First-principles data

Formula & Space group & Case & Method & Remark & Result \\
\hline
AuITe2 & Pmma & ε_biax = +2.4% in the (001) plane, all other strains zero & DFT-r2SCAN & - & mean distance to the nearest neighbour 2.931 Å; shortest distance from I to its first shell of neighbours 3.509 Å; longest distance from I to its first shell of neighbours 4.192 Å \\
CaMnSe3 & I4/m & - & DFT-PBE & not the ground state; doubtful: the cell's symmetry or starting geometry may have kept it from a lower structure & mean distance to the nearest neighbour 2.626 Å; shortest distance from Mn to its first shell of neighbours 2.405 Å; longest distance from Mn to its first shell of neighbours 2.407 Å \\
elpasolite Cl6Cs2LiY & - & +2% strain along [110], no Poisson relaxation & DFT-r2SCAN & - & mean distance to the nearest neighbour 2.845 Å; shortest distance from Y to its first shell of neighbours 2.639 Å; longest distance from Y to its first shell of neighbours 2.642 Å \\
Co2O4PbPd & P2/m & +1.5% strain along [010], no Poisson relaxation & DFT-PBEsol & - & mean distance to the nearest neighbour 1.973 Å; shortest distance from O to its first shell of neighbours 1.848 Å; longest distance from O to its first shell of neighbours 2.180 Å \\
ordered MoS0.5Se1.5 & - & two-dimensional structure, in-plane strain: +0.75%, biaxial & DFT-r2SCAN & - & mean distance to the nearest neighbour 2.474 Å; height between the outermost atoms 3.348 Å; shortest distance from Mo to its first shell of neighbours 2.409 Å; longest distance from Mo to its first shell of neighbours 2.547 Å \\
S4Se4Sn3Zr & P-3m1 & in the Sn3GeS4Se4 lattice & r2SCAN+D3(BJ) & - & mean distance to the nearest neighbour 2.614 Å; mean distance from the Zr site to its 6 nearest neighbours 2.565 Å \\
arsenopyrite (AsFeS) & - & under +6.75% shear between [100] and [010] & DFT-PBEsol & - & mean distance to the nearest neighbour 2.206 Å; shortest distance from S to its first shell of neighbours 2.132 Å; longest distance from S to its first shell of neighbours 2.427 Å \\
Ge2HfO8Si & C222 & in the HfGe2TiO8 lattice & DFT-PBE & - & mean distance to the nearest neighbour 1.907 Å; mean distance from the Si site to its 6 nearest neighbours 1.877 Å \\
As2GaSb & P-4m2 & in the GaAlAs2 lattice & DFT-PBEsol & - & mean distance to the nearest neighbour 2.395 Å; mean distance from the Sb site to its 4 nearest neighbours 2.601 Å \\
HfSnS4 & - & sheet & DFT-PBE & - & mean distance to the nearest neighbour 2.562 Å; height between the outermost atoms 2.927 Å; lattice constant a 3.661 Å; lattice constant b 6.432 Å; mean distance from the Hf site to its 6 nearest neighbours 2.568 Å \\
Al8As5Sb3 & Cm & on the lattice of Ga8As5Sb3 & DFT-PBE & - & mean distance to the nearest neighbour 2.530 Å; mean distance from the Al site to its 4 nearest neighbours 2.574 Å \\
Al2N5Sc2Y & R3m & ε_biax = -3% in the (0001) plane, all other strains zero & DFT-PBEsol & - & mean distance to the nearest neighbour 2.133 Å; shortest distance from Sc to its first shell of neighbours 2.175 Å; longest distance from Sc to its first shell of neighbours 2.180 Å \\
Cl3Mo & - & two-dimensional structure, in-plane strain: +2.4%, biaxial & DFT-PBEsol & - & mean distance to the nearest neighbour 2.388 Å; height between the outermost atoms 3.352 Å; shortest distance from Mo to its first shell of neighbours 2.356 Å; longest distance from Mo to its first shell of neighbours 2.595 Å \\
AlAsGaSb & R3m & ε_biax = +1.6% in the (0001) plane, all other strains zero & DFT-PBE & - & mean distance to the nearest neighbour 2.566 Å; shortest distance from Sb to its first shell of neighbours 2.667 Å; longest distance from Sb to its first shell of neighbours 2.704 Å \\
TiSi & Cmmm & +1.12% shear strain between [010] and [001] & DFT-PBEsol & - & mean distance to the nearest neighbour 2.616 Å; shortest distance from Ti to its first shell of neighbours 2.616 Å; longest distance from Ti to its first shell of neighbours 2.817 Å \\
NbS2 & P-3m1 & in the PtS2 lattice & PBE+D3(BJ) & - & mean distance to the nearest neighbour 2.467 Å; mean distance from the Nb site to its 6 nearest neighbours 2.467 Å \\
Mo3Si & Fm-3m & on the lattice of Fe3Si & DFT-PBE & - & mean distance to the nearest neighbour 2.425 Å; mean distance from the Mo site to its 8 nearest neighbours 2.425 Å \\
AuCdPb8 & C222 & on the lattice of AuCdSn8 & DFT-PBEsol & - & mean distance to the nearest neighbour 2.870 Å; mean distance from the Pb site to its 4 nearest neighbours 2.985 Å \\
CaO6SrTi2 & Cmcm & ε_biax = -2.25% in the (010) plane, all other strains zero & DFT-PBEsol & - & mean distance to the nearest neighbour 2.031 Å; shortest distance from Ti to its first shell of neighbours 1.923 Å; longest distance from Ti to its first shell of neighbours 1.937 Å \\
RhIrO4 & Cmmm & +1.6% uniaxial strain along [001], other dimensions held & DFT-PBEsol & - & mean distance to the nearest neighbour 1.953 Å; shortest distance from Rh to its first shell of neighbours 1.976 Å; longest distance from Rh to its first shell of neighbours 1.999 Å \\
gamma-Ge3N4 & Fd-3m & +3% strain along [001], no Poisson relaxation & DFT-PBEsol & - & mean distance to the nearest neighbour 1.948 Å; shortest distance from N to its first shell of neighbours 1.927 Å; longest distance from N to its first shell of neighbours 2.041 Å \\
Pb2ZrTiO6 & Amm2 & +2% uniaxial strain along [010], other dimensions held & DFT-PBE & - & mean distance to the nearest neighbour 2.043 Å; shortest distance from Pb to its first shell of neighbours 2.447 Å; longest distance from Pb to its first shell of neighbours 3.076 Å \\
Co4HfSi4Zr & Cmmm & under +1.8% shear between [010] and [100] & DFT-PBEsol & - & mean distance to the nearest neighbour 2.337 Å; shortest distance from Si to its first shell of neighbours 2.211 Å; longest distance from Si to its first shell of neighbours 2.332 Å \\
CuGe2Zn3O6 & P4mm & on the lattice of CuGe2Sn3O6 & rev-vdW-DF2 & - & mean distance to the nearest neighbour 2.004 Å; mean distance from the Zn site to its 4 nearest neighbours 1.959 Å \\